formula; space group; case; theory; cleavage energy [J/m2]
α-GeSe; Pnma; 2D sheet, 3 monolayers; rev-vdW-DF2; 0.5
ZrPtS2Se2; Pm; 2D sheet, 1L; r2SCAN+D3(BJ); 0.4
3R-MoS2; R3m; sheet, 1 layer; MACE-MPA-0+D3(BJ) (machine-learned potential); 0.6
WPBr; R3m; 2D sheet, 3 monolayers; PET-OMAD-S+D3(BJ) (machine-learned potential); 1.1
Fe2PBr; P4mm; 2D sheet, 1L; rev-vdW-DF2; 0.5
NaNbCl6; P21/c; 2D sheet, 1L; MACE-MPA-0+D3(BJ) (machine-learned potential); 0.3
Ga2TeSe; R3m; sheet, 1 layer; PBE+D3(BJ); 0.3
WMoSSe3; Cm; 2D sheet, 1L; MACE-MPA-0+D3(BJ) (machine-learned potential); 0.5